Calculated properties

At the level of a mean-field microkinetic model on RPBE//rev-vdW-DF2 (worse than guessing on published processes), ruthenium thermal ALD on the Ru(0001) surface by alternating Ru(Me-amd)2(CO)2 and H2O pulses (doses: 10 Pa for 2 s then 100 Pa for 10 s, with 5 s purges, Me-amd: N,N'-dimethylacetamidinate) (remark: this model missed its lab check; the precursor already loosens a ligand as it lands; the model has no sink for the precursor's carbon, so any that stays limits growth; no growth of Ru; that may be false, as this functional puts deposition too far uphill) shows a net number of Ru atoms deposited per unit area per cycle at 300 °C of 0.00 atoms/nm² and a net number of Ru atoms deposited per unit area per cycle at 400 °C of 0.00 atoms/nm².